First-principles data

crystal & space group & case & method & remark & result & experiment \\
\hline
InGaTe & P3m1, no. 156 & - & r2SCAN+rVV10 & - & formation energy per atom -0.18 eV atom⁻¹ & - \\
Mg$_4$ZnO$_5$ & C2/m, no. 12 & - & HSE06 (on a learned potential's structures, which DFT didn't relax again where its forces were small, with any size correction from that potential's own relaxations, and in HSE06's lattice) & - & HSE06 diffusion barrier for interstitial hydrogen along the most favourable path 0.312 eV & - \\
Ti$_3$NiN & Cmcm, no. 63 & - & r2SCAN & - & formation energy per atom -1.06 eV atom⁻¹ & - \\
GdRhIn$_5$ & P4/mmm, no. 123 & - & r2SCAN & - & theoretical density 8.62 g/cm^3; formation energy with respect to competing phases -26 meV per atom; atomisation energy per atom 3.61 eV atom⁻¹; electronic density of states at the Fermi level N(E$_F$) 0.31 per eV per atom & - \\
Y$_2$NiRh$_4$B$_4$ & Fmmm, no. 69 & - & r2SCAN & - & net spin moment 0.00 μ_B/atom & - \\
Zr$_2$PtAl$_3$ & P6$_3$/mmc, no. 194 & (21$\bar{3}$0)-oriented surface & r2SCAN & - & specific surface energy 1.91 J/m^2 & - \\
MoGa$_{31}$Sb$_{24}$As$_8$ & Cm, no. 8 & - & r2SCAN+rVV10 & - & shear modulus 33 GPa; elastic modulus 82 GPa & - \\
Bi$_{24}$ZrSb$_7$S$_{48}$ & P1, no. 1 & - & r2SCAN+rVV10 & - & theoretical density 6.07 g/cm^3; formation energy with respect to competing phases 46 meV per atom; atomisation energy per atom 3.36 eV atom⁻¹; electronic density of states at the Fermi level N(E$_F$) 0.09 per eV per atom & - \\
defect chalcopyrite HgAl$_2$Te$_4$ & - & (102)-oriented surface & r2SCAN+rVV10 & - & specific surface energy 0.51 J/m^2 & - \\
IrB & P-6m2 & (30-31) surface & PBEsol & - & specific surface energy 2.34 J/m^2 & - \\
SrNiAl$_4$ & Pmma, no. 51 & - & r2SCAN & - & transport spin polarization (negative if minority spins dominate) 0.00 %; min. plasma freq. over all directions 2.96 eV; highest Drude plasma frequency along any direction 3.54 eV; ρ$_{0λ}$ 27.4 10⁻¹⁶ Ω m²; product of bulk resistivity and mean free path along the most favourable axis 24.7 10⁻¹⁶ Ω m²; resistivity scaling figure of merit ρ$_0$ × λ (worst axis) 31.0 10⁻¹⁶ Ω m² & - \\
arsenopyrite-type RuAsS & - & (11$\bar{1}$)-oriented surface & r2SCAN & may be polar & specific surface energy 1.42 J/m^2 & - \\
CsAu3Si2 & Pmmn & (110) surface & r2SCAN & - & specific surface energy 0.53 J/m^2 & - \\
Ca$_2$Mg$_3$Al & P6$_3$/mmc, no. 194 & - & r2SCAN+rVV10 & - & formation energy per atom -0.18 eV atom⁻¹ & - \\
Fe5Ni6Ge & Immm & (123) surface & r2SCAN & - & specific surface energy 2.01 J/m^2 & - \\
NaCaBr$_3$ & R$\bar{3}$, no. 148 & (10$\bar{1}$0)-oriented surface, atoms: as cut & r2SCAN+rVV10 & - & ionization potential (semilocal DFT) 5.87 eV; electron affinity χ from a semilocal functional 0.55 eV & - \\
La$_3$Ag$_3$Bi$_4$ & I$\bar{4}$3d, no. 220 & - & r2SCAN & - & net spin moment 0.00 μ_B/atom & - \\
Mg$_3$HfRh$_4$ & P4/mmm, no. 123 & - & r2SCAN & - & volume per atom 15.3 Å³/atom & - \\
Zr(HPO3)2 & P-3m1 & - & r2SCAN+D4 & - & shear modulus 26 GPa; elastic modulus 65 GPa & - \\
Sr$_8$Cr$_7$WO$_{32}$ & P1, no. 1 & ($\bar{1}$11)-oriented surface, spin-paired calculation & r2SCAN & - & specific surface energy 0.38 J/m^2 & - \\
full-Heusler Mn$_2$VGe & - & - & PBEsol & - & shear modulus 121 GPa; elastic modulus 313 GPa & - \\
MnAl$_4$ & I4/m, no. 87 & - & r2SCAN & - & volume per atom 14.8 Å³/atom & - \\
skutterudite CoAs$_3$ & Im$\bar{3}$, no. 204 & point defect H$_\text{i}$ & a hydrogen-like model (on r2SCAN's band mass) & a hydrogen-like estimate & energy separation between the deepest defect level and the nearest band edge 0.00 eV; acceptor ionisation energy (E$_A$ − E$_V$) 0.00 eV & - \\
Lu15InZr16O56 & C2 & - & r2SCAN & - & theoretical density 6.11 g/cm^3; formation energy with respect to competing phases 137 meV per atom; atomisation energy per atom 7.22 eV atom⁻¹ & - \\
θ-Al$_2$O$_3$ & C2/m, no. 12 & - & r2SCAN & with most of the surface rearranged & degree of elongation of the equilibrium particle shape 1.1; Wulff shape flatness 1.413; Wulff area fraction of the main facet family 47 %; weighted surface energy of the Wulff shape 1.05 J/m^2; formation energy of a 5-nanometer particle -3.197 eV atom⁻¹; sphericity Ψ of the equilibrium particle shape 0.81 & Al2O3 (phase not stated): mean surface energy 0.905 J/m² (face) \\
Zr3O2 & R-3c & - & a learned potential, on slabs that it relaxed and DFT didn't & - & average surface energy of the equilibrium crystal shape from slabs relaxed with a machine-learned potential rather than DFT 1.922 J/m^2; fractional contribution of the dominant facet family to the Wulff surface area, using MLFF-relaxed rather than DFT-relaxed slabs 53 %; flatness of the Wulff construction from slabs optimized with a machine-learned interatomic potential and not with DFT 1; equilibrium morphology elongation (slabs optimised with an ML potential, not with DFT) 1.08; sphericity of the equilibrium crystal shape from slabs relaxed with a machine-learning potential rather than DFT 0.96 & - \\
TaMo$_7$F$_{48}$ & Immm, no. 71 & - & HSE06+D3 & the magnetic order is undecided & maximum local magnetic moment 0.26 μ_B; magnetization 0.01 T & - \\
AgMgInSe$_3$ & C222$_1$, no. 20 & (130)-oriented surface & r2SCAN+rVV10 & - & ionization potential 5.87 eV & - \\
Cu4Au3Al & P4/mmm & (111) surface & r2SCAN & - & specific surface energy 1.26 J/m^2 & - \\
CdInPS & R3m, no. 160 & - & HSE06 & - & calculated minimum vertical gap between the valence and conduction bands 1.58 eV & - \\
La$_5$Te$_5$S$_2$ & C2/m, no. 12 & neutral point defect Va$_\text{S}$ & r2SCAN+rVV10 & - & vacancy-induced change in total magnetic moment 0.00 μ_B & - \\
LuAgGa$_2$ & Cmcm, no. 63 & - & r2SCAN & - & volume per atom 18.6 Å³/atom & - \\